First-principles data

1. TlGa₉(OH)₁₀F₂₀ (P1̄), (2̄11)-oriented surface: r²SCAN surface energy per unit area 0.59 J/m2
2. Mn₃Rh₄PdAgIn₃ (P4/nmm), (001)-oriented surface: r²SCAN surface energy per unit area 0.98 J/m2
3. Y2O2Te (I4/mmm), (105) surface: r2SCAN+rVV10 surface energy per unit area 1.01 J/m2
4. ZrBr₂ (P1̄), (101)-oriented surface: r2SCAN+rVV10 surface energy per unit area 0.22 J/m2
5. Cs₆PdI₄ (R3̄c), (112̄0)-oriented surface: r2SCAN+rVV10 surface energy per unit area 0.15 J/m2
6. Ag23PbCdO4(PO4)7 (P1), (10-1) surface: r²SCAN surface energy per unit area 0.49 J/m2
7. HgCd₃Te₂Se₂ (Pmn2₁), (230)-oriented surface: r2SCAN+rVV10 surface energy per unit area 0.32 J/m2
8. KWO₃ (Pn3̄), (111)-oriented surface: r²SCAN surface energy per unit area 0.66 J/m2
9. Sr11As6O2 (P-4m2), (001) surface: r²SCAN surface energy per unit area 0.54 J/m2
10. SrRhAl2 (Cmcm), (010) surface: r²SCAN surface energy per unit area 0.80 J/m2
11. Na₂GaAlO₄ (I4̄), (100)-oriented surface: r²SCAN surface energy per unit area 1.44 J/m2
12. Li₂CaMo₆Se₈ (P1), (010)-oriented surface: r²SCAN (remark: may be polar) surface energy per unit area 0.41 J/m2
13. Mn9Pd10Ge8 (Cm), (11-2) surface: r²SCAN surface energy per unit area 1.20 J/m2
14. LiFe2Ir4Ga (I41/amd), (103) surface: r²SCAN surface energy per unit area 2.44 J/m2
15. La₃TiO₆ (Cmc2₁), (110)-oriented surface: r2SCAN+U+rVV10 surface energy per unit area 0.80 J/m2
16. FeCo₂Si₃ (P2₁2₁2₁), (001)-oriented surface: r²SCAN surface energy per unit area 2.03 J/m2
17. TlW2O6F (C2), (001) surface: r2SCAN+rVV10 surface energy per unit area 0.25 J/m2
18. 1T-MoS₂ (P3̄m1), (202̄1)-oriented surface: r2SCAN+rVV10 (remark: perhaps lowered by a distortion) surface energy per unit area 0.38 J/m2
19. Er₃NiRhSi₄ (P6̄), (303̄2)-oriented surface, non-spin-polarized: r2SCAN+rVV10 surface energy per unit area 1.73 J/m2
20. Hf₄MoGe₃ (I4/mcm), (101)-oriented surface: r²SCAN surface energy per unit area 1.91 J/m2
21. Tl₃Nb₂Se₄ (R3m), (0001)-oriented surface: r2SCAN+rVV10 surface energy per unit area 0.30 J/m2
22. Y4CoIr3Al4 (Pm), (11-2) surface: r²SCAN surface energy per unit area 1.49 J/m2
23. Ra3GaN3 (P63/m), (0001) surface: r²SCAN surface energy per unit area 0.40 J/m2
24. MgMo6Se8 (P-1), (001) surface: r²SCAN surface energy per unit area 0.31 J/m2
25. TlAgMgCdSe₄ (P4̄2c), (101)-oriented surface: r²SCAN surface energy per unit area 0.45 J/m2
26. NiGeTe (P2₁3), (210)-oriented surface, non-spin-polarized: r²SCAN surface energy per unit area 0.65 J/m2
27. Sr2Sc2O5 (R-3m), (0001) surface: r2SCAN+rVV10 surface energy per unit area 0.37 J/m2
28. Zr₂Ta₃C₃N (P3m1), (101̄3)-oriented surface: r²SCAN surface energy per unit area 1.99 J/m2
29. Nb₃W₂Si₃C (P4/mmm), (110)-oriented surface: r2SCAN+rVV10 surface energy per unit area 1.86 J/m2
30. AuCrS2 (R-3m), (01-12) surface: r2SCAN+rVV10 surface energy per unit area 0.75 J/m2
31. Ni₆V₂O₉ (P3̄1c), (21̄1̄3)-oriented surface: r²SCAN surface energy per unit area 1.21 J/m2
32. BaMgGa (P4/nmm), (001) surface: r²SCAN surface energy per unit area 0.26 J/m2